{"formula": "L11 PtCo", "xc": "PBEsol", "remark": "not the ground state", "total magnetic moment per atom [Bohr magnetons per atom]": 0.00, "measured": "PtCo (L1_0, P4/mmm): saturation moment per atom 0.95 μB (sample only partially ordered, neutron diffraction)"}
{"formula": "Mo4S2SeTe5", "sg": "P3m1", "xc": "HSEsol", "theoretical direct band gap [eV]": 0.183}
{"formula": "LaLuGa2O6", "sg": "P4/mmm", "xc": "PBE", "remark": "doubtful", "directional harmonic mean hole mass ⟨1/m_h*⟩⁻¹ [m0]": 0.886}
{"formula": "Sn2FeNbO6", "sg": "Amm2", "xc": "PBE", "V/N [Å3/atom]": 14.0}
{"formula": "copper(II) stannate", "sg": "C2/m", "xc": "PBE", "mean distance between the copper site and the 4 closest atoms [Å]": 1.990}
{"formula": "Pt6FeNi7", "sg": "P4/mmm", "case": "on the lattice of Mn6FeNi7", "xc": "PBE", "mean nearest-neighbor separation [Å]": 2.508, "mean first-shell distance at the Pt site [Å]": 2.613}
{"formula": "Hg2Zn2S3Se", "sg": "P3m1", "xc": "PET-OMat-S (machine-learned potential)", "formation energy per atom [eV per atom]": -0.43}
{"formula": "YBi2O4Cl", "sg": "P4/mmm", "xc": "PBE", "remark": "without LO-TO splitting", "top zone-centre optical mode [cm⁻¹]": 519}
{"formula": "IrNi7Ge2Si6", "sg": "Pm", "case": "+1% biaxial strain in the (001) plane", "xc": "r2SCAN+rVV10", "N(E) within ~0.4 eV of E_F [states/eV per atom]": 0.280}
{"formula": "Ta3W2C5", "sg": "R-3m", "xc": "LDA", "remark": "doubtful: it includes the strain energy of another functional's geometry", "formation energy per atom [eV per atom]": -0.38}
{"formula": "BaNi2PAs", "sg": "P4mm", "case": "-1.6% uniaxial strain along [110]", "xc": "PBE", "theoretical bandgap energy [eV]": 0.00}
{"formula": "Fe7Ir", "sg": "P-6m2", "case": "at 4 GPa", "xc": "PBEsol", "theoretical bandgap energy [eV]": 0.00}
{"formula": "KInTe2", "sg": "I4/mcm", "case": "+4.5% biaxial strain in the (110) plane", "xc": "PBE", "ε_⊥ (normal to the (110) plane) [%]": -2.190}
{"formula": "Sn3S4Se2", "sg": "P3m1", "case": "+1.2% biaxial strain in the (0001) plane", "xc": "PBE+D3(BJ)", "cell parameter a [Å]": 3.765, "length of lattice vector c [Å]": 17.37, "density ρ [g cm⁻³]": 5.002, "mean nearest-neighbor separation [Å]": 2.632, "shortest S–X distance (X in the first shell) [Å]": 2.606, "largest S–ligand distance in the first coordination shell [Å]": 2.616}
{"formula": "ordered Al0.75In0.25As", "sg": "P-43m", "xc": "PBE", "cell parameter a [Å]": 5.839, "density ρ [g cm⁻³]": 4.132, "mean nearest-neighbor separation [Å]": 2.512, "shortest Al–X distance (X in the first shell) [Å]": 2.494, "largest Al–ligand distance in the first coordination shell [Å]": 2.494}
{"formula": "millerite (NiS)", "sg": "R3m", "case": "-1% biaxial strain in the (0001) plane", "xc": "PBEsol", "N(E) within ~0.2 eV of E_F [states/eV per atom]": 0.454, "total energy per atom referenced to zero strain [meV atom⁻¹]": 2.347, "average in-plane stress (tensile positive) [GPa]": -2.704}
{"formula": "vanadium disulfide", "case": "2D sheet, +1% biaxial strain in its plane", "xc": "PBEsol+U", "lowest zone-center optical phonon frequency (negative if imaginary) [cm⁻¹]": 209.3}
{"formula": "TaVO5", "sg": "Pnma", "case": "-2.4% biaxial strain in the (001) plane", "xc": "PBEsol", "electron band mass [m0]": 0.71}
{"formula": "MgSiAs2O8", "sg": "Amm2", "case": "-1% uniaxial strain along [010]", "xc": "TASK", "electron band mass [m0]": 0.50}
{"formula": "ScGe2GaS5", "sg": "P3m1", "xc": "rVV10", "formation energy per atom [eV per atom]": -0.88}
{"formula": "Ni3Sb2PBr", "sg": "C2", "xc": "r2SCAN", "remark": "doubtful: it includes the strain energy of another functional's geometry", "formation energy per atom [eV per atom]": -0.10}
{"formula": "rhombohedral B4C", "sg": "R-3m", "xc": "PBEsol", "V/N [Å3/atom]": 7.3}
{"formula": "ZrSi2O6", "sg": "C222", "case": "at 1.5 GPa", "xc": "HSE06@PBE", "theoretical bandgap energy [eV]": 6.82}
{"formula": "ordered Sc0.5In0.5N", "sg": "R-3m", "case": "+1% biaxial strain in the (0001) plane", "xc": "MACE-MPA-0 (machine-learned potential)", "remark": "without LO-TO splitting", "top zone-centre optical mode [cm⁻¹]": 482}
{"formula": "InAl5N5As", "sg": "P3m1", "xc": "PBEsol", "second-order elastic constant C33 [GPa]": 186.5, "second-order elastic constant C44 [GPa]": 47.17}
{"formula": "CoNiCu2", "sg": "Pmm2", "case": "+1.5% uniaxial strain along [001], other dimensions held", "xc": "PBE", "total magnetic moment per atom [Bohr magnetons per atom]": 0.51}
{"formula": "Nb7MoN8", "sg": "Pmm2", "case": "+2.4% biaxial strain in the (010) plane", "xc": "PBEsol", "N(E) within ~0.4 eV of E_F [states/eV per atom]": 0.271, "total energy per atom referenced to zero strain [meV atom⁻¹]": 25.46, "average in-plane stress (tensile positive) [GPa]": 15.91}
{"formula": "FeNiB", "sg": "Ima2", "case": "+2.4% uniaxial strain along [010]", "xc": "PBEsol", "cell parameter a [Å]": 4.157, "b lattice parameter [Å]": 5.107, "length of lattice vector c [Å]": 4.922, "density ρ [g cm⁻³]": 7.967, "mean nearest-neighbor separation [Å]": 2.107, "shortest Fe–X distance (X in the first shell) [Å]": 2.127}
{"formula": "lithium nitrate", "sg": "R-3c", "xc": "PBE", "remark": "doubtful", "electron band mass [m0]": 5.07}
{"formula": "PbMgCdSn2S5", "sg": "Fmm2", "case": "I4mm order with 0% unlike pairs", "xc": "r2SCAN", "remark": "doubtful: it includes the strain energy of another functional's geometry", "energy measured from that of the I4mm ordering with an unlike-pair fraction of 40% [meV atom⁻¹]": 8.683}
{"formula": "ScMn2AlC", "sg": "P4/mmm", "case": "spins ferromagnetic", "xc": "LDA", "remark": "doubtful: it includes the strain energy of another functional's geometry", "formation energy per atom [eV per atom]": -0.20}
{"formula": "Sn4PtTe10", "sg": "P-3m1", "case": "at 6 GPa", "xc": "r2SCAN", "N(E) within ~0.4 eV of E_F [states/eV per atom]": 0.435}